Simulation summary

Cu2O(100) with 5.6×10¹⁴ cm⁻² bridging OH (copper native oxide model), reaction HfCl4 → HfCl3* + Cl* at a full inhibitor layer of (dimethylamino)trimethylsilane (bound by SiMe3(NMe2) + H* → SiC3H9* + C2H7N; 2.8 per nm²), 1.43 nm² supercell, gas pressure 10 Pa
functional: transition-state theory on HSE06-D3(BJ)//r2SCAN+rVV10
remark: not checked against measurements; a product has no bond to the surface, and might desorb; a surface atom is drawn up, over an unknown barrier; with estimated vibrations
log10 of the site-normalized net reaction rate in s⁻¹ at 150 °C, with competing channels neglected: -9.3
log10 of the site-normalized net reaction rate in s⁻¹ at 250 °C, with competing channels neglected: -7.8
log10 of the site-normalized net reaction rate in s⁻¹ at 350 °C, with competing channels neglected: -6.8

pristine Ru(0001), reaction Hf(NEtMe)4 → Hf(NEtMe)3* + NEtMe* (Hf(NEtMe)4 = tetrakis(ethylmethylamido)hafnium) at a full inhibitor layer of acetic acid (bound by AcOH → C2H3O2* + ½ H2; 7.6 per nm²), 1.57 nm² supercell, gas pressure 10 Pa
functional: transition-state theory on r2SCAN+rVV10
remark: not checked against measurements; a surface atom is drawn up, over an unknown barrier; from a constrained structure, not a true saddle; its electronic state is in doubt; the final products' energy is unknown; with estimated vibrations
log10 of the site-normalized net reaction rate in s⁻¹ at 150 °C, with competing channels neglected: -72.8
log10 of the site-normalized net reaction rate in s⁻¹ at 250 °C, with competing channels neglected: -60.2
log10 of the site-normalized net reaction rate in s⁻¹ at 350 °C, with competing channels neglected: -51.6

amorphous In-Ga oxide (In:Ga = 1:1), O atom (neighbours Ga at 1.84 Å (which has 4 O), Ga at 1.88 Å (4 O), In at 2.08 Å (5 O); 3.06 Å from the defect) at interstitial H (charge -1; as H on metal; nearest metals In at 1.7 Å, In at 2.0 Å, Ga at 3.2 Å, Ga at 3.5 Å and In at 3.5 Å)
functional: r2SCAN ΔSCF
remark: not checked against measurements; a learned potential made the glass; usually not the lowest form at this charge; includes a lasting rearrangement of the glass; without the cell's charged background, about 0.2 eV higher per unit of positive charge
ΔBE(O 1s) relative to the O mean in the defect-free film: 0.58 eV

amorphous In-Ga-Zn oxide (In:Ga:Zn = 3:1:2), Ga atom (bonded to 4 O at 1.82 to 1.91 Å), defect-free, quenched sample 1
functional: r²SCAN
remark: such values missed their lab check; a learned potential made the glass
⁷¹Ga C_Q: 12.6 MHz
asymmetry parameter of the nuclear quadrupole interaction: 0.67